RPBE//rev-vdW-DF2 run on elementary step MoO2Cl2* + * → MoO2Cl* + Cl* on Mo(321) (remark: this method puts whole depositions too far uphill) finished: surface reaction energy ΔE, each adsorbate in its own cell = -0.74 eV
HSE06-D3(BJ)//r2SCAN+rVV10 run on a-Si3N4 slab terminated by NH2 (4.3 nm⁻²) and NH (4.3 nm⁻²), reaction N-H* + HfCl4 → N-HfCl3* + HCl at a full inhibitor layer of butylamine (bound by BuNH2 → C4H11N*; 1.7 per nm²), less one molecule per cell,, 1.16 nm² cell (remark: not checked against measurements; its edge-sharing tetrahedra may be unusually reactive; one patch of a glass that a learned potential made; the slab has a lower form) finished: E(separated products) − E(separated reactants) = -1.14 eV
optB88-vdW//rev-vdW-DF2 run on RuCl2(CO)3* + H* → RuCl(CO)3* + HCl* on Ru(0001) (remark: this method puts whole depositions too far uphill) finished: surface reaction energy ΔE, each adsorbate in its own cell = 1.13 eV
RPBE//rev-vdW-DF2 run on Al(C2H5)Cl* → Al(C2H5)* + Cl* on the Al-terminated Al3Ta(110) surface (remark: this method puts whole depositions too far uphill) finished: surface reaction energy ΔE, each adsorbate in its own cell = 0.37 eV
r2SCAN+rVV10 run on OH-terminated amorphous Ta2O5 (4.7 OH nm⁻²), reaction O-H* + MoCl5 → O-MoCl4* + HCl, 1.27 nm² cell (remark: not checked against measurements; one patch of a glass that a learned potential made; other bonds change too; the slab has a lower form) finished: reaction energy from the separated reactants to the adsorbed products = -2.18 eV, E(separated products) − E(separated reactants) = -1.93 eV, E_des of the gaseous product = 0.25 eV
optB88-vdW//r2SCAN+rVV10 run on clean (0001) facet of Co, reaction HfCl4 → HfCl4* (between the inhibitors) at a full inhibitor layer of (dimethylamino)trimethylsilane (bound by SiMe3(NMe2) → SiC5H14N* + ½ H2; 2.0 per nm²), 1.47 nm² cell (remark: not checked against measurements; the inhibitors move aside, over an unknown barrier) finished: reaction energy from the separated reactants to the adsorbed products = -1.86 eV
r2SCAN+rVV10//rev-vdW-DF2 run on CCHCHCHCHC(a) → 2 CHCHC(a) over Ir(111) (remark: not checked against measurements) finished: surface reaction energy ΔE, each adsorbate in its own cell = 0.44 eV
r2SCAN+rVV10//rev-vdW-DF2 run on transfer of one C atom from CH3C* to the Si/Ti-terminated C54-TiSi2(131) surface (axes a < b < c) to give CH3* and C* (remark: not checked against measurements; the surface itself rearranges) finished: surface reaction energy ΔE, each adsorbate in its own cell = 0.48 eV
r2SCAN+rVV10//rev-vdW-DF2 run on reaction Al(EtCp)Cl* → Al(EtCp)* + Cl* on Al-terminated RuAl(100) (remark: this method puts whole depositions too far uphill) finished: surface reaction energy ΔE, each adsorbate in its own cell = 0.40 eV
r2SCAN+rVV10 run on amorphous Al2O3 with 7.2 OH per nm², reaction O-H* + Ru(tmm)(CO)3 → O-Ru(CO)3(tmm·H)* (Ru(tmm)(CO)3 = tricarbonyl(trimethylenemethane)ruthenium) at a full inhibitor layer of bis(dimethylamino)dimethylsilane (bound by SiMe2(NMe2)2 + H* → SiC4H12N* + C2H7N; 1.8 per nm²), less one molecule per cell,, 1.11 nm² cell (remark: not checked against measurements; one patch of a glass that a learned potential made; the slab has a lower form) finished: reaction energy from the separated reactants to the adsorbed products = -0.09 eV
rev-vdW-DF2 run on SiClI2* → SiI2* + Cl* on the Si-terminated TaSi2(10-12) surface (remark: not checked against measurements) finished: surface reaction energy ΔE, each adsorbate in its own cell = -0.19 eV
rev-vdW-DF2 run on the reaction HF* + O* → OH* + F* on Cu(111) (remark: not checked against measurements) finished: surface reaction energy ΔE, each adsorbate in its own cell = -0.80 eV
optB88-vdW//rev-vdW-DF2 run on the reaction CH3CHCH* → CH3CCH* + H* on Co/Si-terminated CoSi(100) (remark: not checked against measurements) finished: surface reaction energy ΔE, each adsorbate in its own cell = 0.81 eV
RPBE//rev-vdW-DF2 run on CHC(C)CHCHC(ads) → CHCHC(ads) + CHCC(ads) on NiSi2(111) with Si termination (remark: not checked against measurements; the surface itself rearranges) finished: surface reaction energy ΔE, each adsorbate in its own cell = 0.35 eV
r2SCAN+rVV10 run on clean (110) facet of W, reaction C6H6N* + NH3 → aniline + NH2* at a full inhibitor layer of aniline (bound by aniline → C6H6N* + ½ H2; 2.0 per nm²), 1.48 nm² cell (remark: this method missed its lab check on layers' densities and losses; the reference surface relaxed to a lower form) finished: reaction energy from the separated reactants to the adsorbed products = -0.26 eV, E(separated products) − E(separated reactants) = 1.75 eV, E_des of the gaseous product = 2.01 eV
RPBE//r2SCAN+rVV10 run on otherwise H-covered Si(001)-2×1 under +1.5% in-plane strain, reaction Cl* + H* → HCl(g) (recombinative desorption) at neighbouring atoms of two dimers in one row (Si-Cl and Si-H), 2.44 nm² cell (remark: not checked against measurements) finished: E_rxn to fully separated products = 2.73 eV, ΔE_r to the adsorbed product state, prior to desorption = 2.83 eV, desorption energy of the gas-phase product = -0.10 eV
r2SCAN+rVV10//rev-vdW-DF2 run on elementary step CH2CHCH2* + * → CH2CHCH* + H* on Rh(111) (remark: not checked against measurements; the slab's lower magnetic state isn't used) finished: surface reaction energy ΔE, each adsorbate in its own cell = 0.00 eV
RPBE//rev-vdW-DF2 run on CHCHCCHCH(ads) → CHCHCCH(ads) + CH(ads) on mixed-terminated (Co/Si) CoSi2(110) (remark: not checked against measurements) finished: surface reaction energy ΔE, each adsorbate in its own cell = 0.75 eV
r2SCAN+rVV10 run on Si27C18O45H54 model of porous organosilicate glass (SiCOH) with two methyls for every three silicon atoms, reaction Si-CH3 + HCl → Si-Cl + CH4 of one molecule with one Si-CH3 bond, at one 1.83 Å bond picked as typical, with the attacked Si bonded to 3 O and 1 C, and the leaving C to 3 H and 1 Si at angles of 110°, 110° and 112° to the bond (remark: this method missed its lab check on reaction energies; the glass is a bond-switching model) finished: E_products − E_reactants (free molecule and empty glass as reactants, byproduct removed to the gas phase) = -1.02 eV
optB88-vdW//rev-vdW-DF2 run on decomposition of adsorbed CH2C to adsorbed CHC and adsorbed H on silicon-terminated TiSi(210) (indexed with b < c < a) (remark: not checked against measurements) finished: surface reaction energy ΔE, each adsorbate in its own cell = 0.38 eV
RPBE//rev-vdW-DF2 run on reaction MoF5* + SiCl3* → MoF4* + SiCl3F* on the Si-terminated tetragonal MoSi2(112) surface (remark: this method puts whole depositions too far uphill) finished: surface reaction energy ΔE, each adsorbate in its own cell = 0.08 eV
r2SCAN on r2SCAN+rVV10 geometries run on a-SiOCN (11 at.% H, Si40O40N18C10H14 supercell), reaction Si-C + NH3 → Si-NH2 + H-C of one molecule with one Si-C bond, at one 1.89 Å bond picked for a low transition state, with the attacked Si bonded to 2 O, 1 N and 1 C, and the leaving C to 2 H and 2 Si at angles of 101°, 111° and 118° to the bond (remark: the same calculation in r2SCAN+rVV10 missed its lab check on reaction energies; the glass is a bond-switching model) finished: ΔE_rxn (vs. free molecule + empty glass, negative = favourable) = -0.77 eV
r2SCAN+rVV10//rev-vdW-DF2 run on SiF3N(CH3)2* → SiF2N(CH3)2* + F* on the Si-terminated NbSi2(10-12) surface (remark: not checked against measurements) finished: surface reaction energy ΔE, each adsorbate in its own cell = -0.89 eV
r2SCAN+rVV10 run on BSG (Si30B8O72, B:Si = 4:15), reaction Si-O + H2O → Si-OH + H-O of one molecule with one Si-O bond, at one 1.63 Å bond picked for a low transition state and for a low product, with the attacked Si bonded to 4 O, and the leaving O to 1 B and 1 Si at an angle of 137° to the bond (remark: this method missed its lab check on reaction energies; the glass is a bond-switching model) finished: ΔE_rxn (vs. free molecule + empty glass, negative = favourable) = -0.83 eV
RPBE//r2SCAN+rVV10 run on GaN (10-10) surface, otherwise clean, reaction CH3* + H* → CH4(g) (recombinative desorption) at two top atoms that surface each other across a trough (Ga-CH3 and N-H), 1.32 nm² cell (remark: not checked against measurements) finished: E_rxn to fully separated products = 0.57 eV, ΔE_r to the adsorbed product state, prior to desorption = 0.69 eV, desorption energy of the gas-phase product = -0.11 eV
RPBE//r2SCAN+rVV10 run on Si0.5Ge0.5(001)-(2×1) at the Si in-plane lattice parameter (ε = −2.0%), otherwise clean, reaction Cl* + H* → HCl(g) (recombinative desorption) at the two atoms of one dimer (Si-Cl and Si-H), 2.36 nm² cell (remark: not checked against measurements; one random arrangement of the alloy) finished: E_rxn to fully separated products = 2.20 eV
rev-vdW-DF2 run on reaction Pt(Cp)* → Pt* + (Cp)* on Si-terminated PtSi(011) (axes b < a < c) (remark: this method puts whole depositions too far uphill) finished: surface reaction energy ΔE, each adsorbate in its own cell = 0.43 eV
RPBE//r2SCAN+rVV10 run on α-cristobalite SiO2(101) slab with 4.9 single Si–OH groups per square nanometer of surface, reaction O-SiHCl2* + NH2 → O-SiCl2* + NH3 (hydrogen abstraction by a radical; following O-H* + SiHCl3 → O-SiHCl2* + HCl; the grafted Si is bonded to one O of the surface), 1.63 nm² cell (remark: not checked against measurements) finished: net energy change from isolated reactants to isolated products = -0.90 eV, relative energy of the adsorbed product state before desorption (separated reactants = 0) = -0.86 eV, E_des of the gas-phase product = -0.04 eV